DFT results

* ScNbO4 (scandium niobate) [P21, no. 4]: PBE density 5.009 g/cm3, mean nearest-neighbour distance 2.012 angstrom, lattice parameter a 5.069 angstrom, lattice constant b 5.087 angstrom, cell length c 5.270 angstrom, conventional unit cell angle β 99.95 °
* Cd4SSeTe2 [Cm]: HSE06@PBE calculated minimum direct band gap 0.817 eV
* Sn6Cu5Co [R-3, no. 148], -3% biaxial strain in the (0001) plane: AM05 density of electronic states g(E) within roughly 0.4 eV on either side of the Fermi level 0.407 states/eV per atom
* Ni2CoWSi8 [P2/m, no. 10]: PBEsol (remark: doubtful: it includes the strain energy of another functional's geometry) formation energy -0.3 eV per atom
* Ni2LuP2C [I4/mmm, no. 139]: PBE ρλ along the c-axis 12.80 10⁻¹⁶ Ω m²
* InGa3N4 [P3m1]: PBEsol lowest ω_opt(Γ) (< 0 if imaginary) 75.84 cm^-1
* NiNbSi4 [F222, no. 22]: optB88-vdW volume per atom 14 Å^3/atom
* ZnSnO3 (zinc metastannate) [R32, no. 155]: PBE volume per atom 12 Å^3/atom